First-principles data

Al<sub>9</sub>Pd<sub>13</sub> [P-3m1], Sn<sub>Al</sub> (site 1 of 3), 1 out of 18 by SOGGA (remark: doubtful: it includes the strain energy of another functional's geometry) -> substitutional energy 0.56 eV
MoO<sub>6</sub>V<sub>2</sub> [P4<sub>2</sub>/mnm], (100) slab, 9.3 Å slab by r2SCAN meta-GGA -> N(E) within ~0.2 eV of E<sub>F</sub> 0.284 states/eV per atom, degree of spin polarisation around E<sub>F</sub> 86.06 %, maximum site-projected spin moment 1.413 Bohr magnetons